Computed values

Compound & Space group & Method & Remark & Formation energy referenced to the R3m phases of In3Ga2P2As3 and In3Al2P2As3 [meV per atom] \\
\hline
monoclinic ordered In0.6Al0.1Ga0.3P0.4As0.6 & Pm & SCAN & doubtful: it includes the strain energy of another functional's geometry & -2.865 \\